compound & space group & case & method & remark & result \\
\hline
Ti2Te3S & - & sheet, -1.5% biaxial strain in its plane & DFT-PBEsol & - & density of states within about 0.2 eV of the Fermi energy 0.664 states/eV per atom; strain energy per atom 3.649 meV per atom; mean in-plane stress (σ$_{xx}$ + σ$_{yy}$)/2 (negative in compression) -1.170 N/m \\
Br4 Fe1 Mn1 & - & 2D sheet, uniaxially strained in-plane by +1%, normal to a shortest lattice vector & DFT (LDA) & doubtful: it includes the strain energy of another functional's geometry & strain energy per atom 2.133 meV per atom \\
Ga2PAs & P3m1 & +4.5% shear strain between [11-20] and [1-100] & DFT-r2SCAN & without LO-TO splitting & highest Γ-point phonon frequency 357 cm-1 \\
rhombohedral Al2 Ga1 In1 Se6 & R3 & - & MACE-MPA-0 (machine-learned potential) & without LO-TO splitting & highest Γ-point phonon frequency 254 cm-1 \\